1. gas-phase dissociation SnHEt2 → SnEt2 + H: r2SCAN-D4//ωB97X-D3(BJ) (remark: not checked against measurements) bond dissociation energy at 0 K 2.09 eV
2. α-cristobalite SiO2(101) with 4.9 single silanols per nm², Cl atom (bonded to Nb; Cl-Nb 2.26 Å) of intact adsorbed NbCl5, coverage 0.61 per nm²: HSE06 ΔSCF on r2SCAN+rVV10 geometries (remark: its lab check passed, but had no case like this) core-level Cl 2p3/2 binding energy (from the vacuum level of the adsorbate-free surface, calibrated to one measured line) 205.35 eV
3. TiP-type HfAs [P63/mmc], r2SCAN structure: HSE06 + Boltzmann transport with a constant mean free path (remark: the same calculation in r2SCAN missed its lab check) ordinary weak-field Hall coefficient at 295 K (negative if electron-like) (field along a) -15.3 ×10⁻¹⁰ m³/C, ordinary weak-field Hall coefficient at 295 K (negative if electron-like) (field along c) -9.13 ×10⁻¹⁰ m³/C, ordinary weak-field Hall coefficient at 295 K (negative if electron-like) (averaged over directions) -13.3 ×10⁻¹⁰ m³/C
4. AlN in the wurtzite structure, ε = +2% (biaxial), (0001) film, collective wurtzite-to-wurtzite inversion via the layered-hexagonal geometry: HSE06 on r2SCAN+rVV10 geometries (remark: not checked against measurements) switching barrier 280.7 meV per formula unit
5. gaseous SnClI2⁺, cation of: chlorodiiodotin: ωB97M-V//ωB97X-D3(BJ) ground-state spin multiplicity 1
6. zircon-type ZrSiO4, Gd on the Zr site: HSE06 distance from the Gd atom to its nearest neighbour, O (charge +1) 2.16 Å, displacement of the Gd atom from the lattice site (charge +1) 0.21 Å, distance from the Gd atom to its nearest neighbour, O (charge -1) 2.25 Å, displacement of the Gd atom from the lattice site (charge -1) 0.00 Å
7. reaction AlH3(N(CH3)3)* → AlH3* + N(CH3)3* on Al-terminated θ-CuAl2(001) precovered with 2.2 dmap per nm², 1.83 nm² cell, dmap: 1-dimethylamino-2-propoxide: harmonic transition-state theory on r2SCAN+rVV10//rev-vdW-DF2 (remark: the same calculation in rev-vdW-DF2 missed its lab check on clean surfaces' barriers; the surface itself rearranges; no saddle, and the path may rise further; may be too fast, as any rise to the separated fragments isn't counted) log10 of the forward rate constant in s⁻¹ (200 °C) 11.6, log10 of the forward rate constant in s⁻¹ (300 °C) 12.0, log10 of the forward rate constant in s⁻¹ (400 °C) 12.3, log10 of the reaction probability per collision from the gas (300 °C, if the layer doesn't block it) 0.0
8. freestanding (010)-oriented monoclinic HfO2 (P21/c) thin film with a thickness of 6 cation layers, NH3 coverage of 1 per 26 Å² on each side: r2SCAN+rVV10 (remark: not checked against measurements) change from the bulk in the spacing between cation layers 1 and 2 (counted from the surface, mean of both faces) -0.1 %, change from the bulk in the spacing between cation layers 2 and 3 (counted from the surface, mean of both faces) 0.3 %, change from the bulk in the spacing between cation layers 3 and 4 (counted from the surface, mean of both faces) -0.2 %
9. amorphous In-Ga-Zn oxide (In:Ga:Zn = 1:4:1), Ga atom (neighbours O at 1.83, 1.83, 1.84 and 1.87 Å; nearest metal Ga at 3.00 Å; 4.42 Å from the defect) at an O vacancy (charge +1; the missing O was bonded to 1 In and 2 Ga; nearest metals In at 1.2 Å, Ga at 2.6 Å, Ga at 3.1 Å, Ga at 3.3 Å and Zn at 3.4 Å): LAK on r2SCAN geometries (remark: a learned potential made the glass; this form is never the stable one in HSE06) net s spin on the atom (in its PAW sphere) 0.001 electrons, net p spin on the atom (in its PAW sphere) 0.001 electrons, net d spin on the atom (in its PAW sphere) 0.000 electrons
10. the aqueous oxidation of the Si-H bond of SiH(GeH3)2-H (a cluster model of SiGe) by peracetic acid, 3 further explicit waters, etchant at 1 mol/L, one-step oxidation: r2SCAN-D4/SMD//B3LYP-D4 (remark: this method missed its lab check; B3LYP-D4 and ωB97M-V disagree, so the saddle may be misplaced) Gibbs energy barrier at 25 °C (largest rise from the reactants or any minimum reached first) 77.6 kJ/mol, log10 of the Eyring rate per bond in s⁻¹ (25 °C, 1 mol/L of etchant) -0.8
11. gaseous HfCl4(OH2): PBE0-D3(BJ) dipole moment 4.49 D, HOMO energy -9.04 eV, computed HOMO-LUMO gap 7.16 eV, zero-point energy 78.3 kJ/mol, standard entropy at 298 K 436 J/(mol K), harmonic wavenumber of the strongest infrared band 422 cm-1
12. amorphous In-Ga-Zn oxide (In:Ga:Zn = 1:3:2), Ga atom (bonded to 4 O; 3.61 Å from the defect) at an O vacancy holding one H (charge -1; as H on metal; the missing O was bonded to 1 In and 2 Ga; nearest metals Ga at 1.5 Å, Ga at 1.7 Å, In at 2.7 Å, Zn at 3.1 Å and In at 3.5 Å): LAK on r2SCAN geometries (remark: such values missed their lab check; a learned potential made the glass; metals trap two of the electrons, and in HSE06 such forms are almost never as stable as charge +1) quadrupole coupling C_Q of ⁷¹Ga 17.1 MHz
13. alpha-MoSi2 [#139], Ta on the Mo site: GGA-PBEsol (remark: not checked against measurements) relaxation volume 3.0 Å³, slope of the formation energy with tensile biaxial strain in the (001) plane -32 meV/%, slope of the formation energy with tensile strain under uniaxial stress along [100] -12 meV/%
14. amorphous Ga-Zn-O with Ga:Zn = 1:1, O atom (bonded to 2 Ga; to 2 Ga and 1 Zn without the defect; 1.69 Å from the defect) at interstitial H (charge -1; as a hydroxyl; nearest metals Zn at 2.3 Å, Ga at 2.3 Å, Ga at 2.5 Å, Ga at 3.2 Å and Zn at 3.3 Å): r²SCAN (remark: such values missed their lab check; a learned potential made the glass; it may ionize in a larger cell; metals trap two of the electrons, and in HSE06 such forms are almost never as stable as charge +1; includes a lasting rearrangement of the glass; the sign means little, as η is near 1) quadrupole coupling C_Q of ¹⁷O -3.95 MHz, field-gradient asymmetry η 0.91
15. Pt [#225], suspended 0.74 nm diameter [110]-oriented nanowire, competing magnetic solution, moments as large as 0.46 μB adding up to 2.26 μB over the 8-atom periodic cell: r2SCAN on rescaled PBEsol geometries (remark: not checked against measurements; functionals differ widely on its moments; another spin state competes) ballistic conductance per cross-sectional area (300 K, current along the wire) 1.35 ×10¹⁵ S/m²
16. Al [#225], (111) cleavage through a layer of substitutional V on Al sites, 1 V per 4 primitive in-plane unit cells (planar density 3.63 × 10¹⁴ cm⁻²), electrically neutral cell, fracture plane between layers initially 2.30 Å apart: r²SCAN (remark: not checked against measurements) change in the rigid work of separation per V atom (from the pure crystal's) 0.40 eV, peak traction (in rigid separation) 15.2 GPa, relative change in the peak traction (from the pure crystal's) 12.0 %
17. a-InGaZnO4 (6.9 OH/nm²), reaction O-H* + Ru(EtCp)2 → O-Ru(EtCp)* + EtCpH (Ru(EtCp)2 = bis(ethylcyclopentadienyl)ruthenium) at a full inhibitor layer of butanethiol (bound by BuSH + OH* → C4H9S* + H2O; 5.2 per nm²), in-plane cell area 1.16 nm², pressure of the gas 10 Pa: transition-state theory on optB88-vdW//r2SCAN+rVV10 (remark: not checked against measurements; from a constrained structure, not a true saddle; one patch of a glass that a learned potential made; the slab has a lower form; with estimated vibrations) log10 of the rate constant of the reaction from the adsorbed state in s⁻¹ (250 °C) -43.1
18. Hf atom occupying an W site in amorphous W2N, arithmetic mean over sites: RPBE on r2SCAN geometries (remark: not checked against measurements; a learned potential made the glass; sites were chosen for an easy hop of the host's atom) binding energy to a neighbouring W vacancy (positive if they attract) 0.32 eV, activation energy of the vacancy hop relative to W's own (barrier difference less binding) -1.32 eV
19. cleavage of the B–F bond of [BF3-F]⁻ by OH⁻ in water, 3 additional explicit water molecules, 1 M etchant, direct pathway without adduct formation: ωB97M-V/C-PCM//B3LYP-D4 (remark: this method missed its lab check; continuum solvation is poor at so high a charge) Gibbs energy barrier at 25 °C (largest rise from the reactants or any minimum reached first) 198.0 kJ/mol, log10 of the Eyring rate per bond in s⁻¹ (25 °C, 1 mol/L of etchant) -21.9
20. C [Fd-3m], interstitial B: DD-RSH-CAM (remark: a lower state may be missing; the guest may have taken a host atom's site; this method missed its lab check on levels) emission width at 300 K (electron capture at charge 0) 0.45 eV
21. gas-phase reaction Si(OMe)3(O2CH) → Si(OMe)3 + O2CH: PBE0-D3(BJ) shortest Si-O distance to the leaving ligand in the reactant 1.679 Å, longest Si-O distance to the leaving ligand in the reactant 2.972 Å, total Wiberg-Mayer bond order to the leaving ligand 0.67, relaxed force constant of the bond that breaks 364 N/m, Bader charge on the leaving ligand in the reactant -0.84 e, electronic dissociation energy to unrelaxed fragments 542 kJ/mol
22. gaseous Ir(Me-amd)(cod)⁻, doublet, anion of: (1,5-cyclooctadiene)(N,N'-dimethylacetamidinato)iridium: ωB97X-D3(BJ) (remark: more diffuse functions might bind the anion more; the ion is at best metastable) zero-point energy 8.488 eV
23. amorphous In-Zn-O with In:Zn = 1:3, O atom (of a hydroxyl; neighbours Zn at 1.98 Å (which has 4 O), Zn at 2.05 Å (4 O), Zn at 2.21 Å (4 O); H at 0.969 Å; 0.97 Å from the defect) at interstitial H (charge +1; as a hydroxyl; nearest metals Zn at 2.4 Å, Zn at 2.4 Å, Zn at 2.5 Å, Zn at 2.9 Å and Zn at 2.9 Å): LAK ΔSCF on r2SCAN geometries (remark: a learned potential made the glass; without the cell's charged background, about 0.2 eV higher per unit of positive charge) core-level O 1s binding-energy shift (relative to its element's mean in the defect-free film) 2.25 eV
24. gaseous BiCl⁻, doublet, anion of: bismuth monochloride: ωB97X-D3(BJ) Bi-Cl distance 2.556 Å
25. C54-TiSi2, Sb on the Si site: GGA-PBEsol (remark: not checked against measurements) lowest principal value of the elastic dipole (positive if it expands the crystal) 8.3 eV, middle principal value of the elastic dipole (positive if it expands the crystal) 8.9 eV, highest principal value of the elastic dipole (positive if it expands the crystal) 9.6 eV
26. h-BN-like GaN with 16.7% La substitution on the cation sublattice, layers constrained to be planar, wz (0001) in-plane lattice, ε_∥ = -3%, 1 SQS, Ga40La8N48: GGA-PBEsol (remark: not checked against measurements) lattice constant a 3.217 Å, lattice constant c 6.251 Å
27. initially bare Si(100), with buckled dimers (p(2×2)), then modified (added HBr: 5.1 per nm²), recoil ejection of Br from the surface, kick along the outward normal to the Br atom, which has 1 Br-Si bond to the surface and is outermost, 1.18 nm² cell at 0 K: PBEsol on r2SCAN geometries (remark: the same calculation in r2SCAN missed its lab check on differences between elements' cohesive energies) frozen-atom removal energy (to take neutral Br far away with every atom frozen) 3.90 eV
28. hydroxylated ZrO2(-111) in the monoclinic phase, with 4.5 bridging OH/nm², reaction O-[C5H13O2Si]* + MoO2Cl2 → O-MoOCl2(O[C5H13O2Si])* at a full inhibitor layer of trimethoxy(propyl)silane (bound by Si(nPr)(OMe)3 + H* → SiC5H13O2* + CH4O; 2.3 per nm²), in-plane cell area 1.33 nm², pressure of the gas 10 Pa: transition-state theory on rev-vdW-DF2//r2SCAN+rVV10 (remark: not checked against measurements; from a constrained structure, not a true saddle; the true top may be higher; with estimated vibrations) log10 of the rate constant of the reaction from the adsorbed state in s⁻¹ (400 °C) 4.1
29. wurtzite Al0.75Sc0.25N with Ga on 50% of the cation sites, stress-free, one quasi-random Ga24Sc12Al12N48 cell, single domain: GGA-PBEsol (remark: not checked against measurements) elastic constant C11 294 GPa, elastic constant C12 138 GPa, elastic constant C13 119 GPa, elastic constant C33 252 GPa, elastic constant C44 82 GPa
30. gas-phase dissociation ZrMe2 → ZrMe + CH3: PBE0-D3(BJ)//ωB97X-D3(BJ) (remark: not checked against measurements; a ground state's spin is unsure) bond dissociation energy at 0 K 3.07 eV
31. cubic GaP, Ga vacancy adjacent to O on the P site, charge-state-specific ground-state geometry: HSE06 (remark: not checked against measurements) change in formation energy at a hydrostatic volume change of -1.5% (charge 0) -182 meV, change in formation energy at a hydrostatic volume change of +1.5% (charge 0) 158 meV, change in formation energy at -2% biaxial strain in the (001) plane in the most favourable orientation (charge 0) -343 meV, change in formation energy at +2% biaxial strain in the (001) plane in the most favourable orientation (charge 0) 180 meV, change in formation energy at -1% strain under uniaxial stress along [110] in the most favourable orientation (charge 0) -130 meV, change in formation energy at +1% strain under uniaxial stress along [110] in the most favourable orientation (charge 0) 4 meV
32. bare NiAl(110), surface Al atom (bonded to 6 Ni and 4 Al, and to B of the adsorbate; level with the adsorbate-free surface's top heavy atom; one of 2 alike) beside reacted B2H6 (split into B2H5 (on Al and Ni) and H (on Ni)), coverage 1.08 per nm²: r2SCAN ΔSCF on r2SCAN+rVV10 geometries (remark: its lab check passed, but had no case like this; its calibration, in a metal, may not carry over; other products may be lower) core-level Al 2p3/2 binding energy (from the Fermi level, calibrated to one measured line) 72.69 eV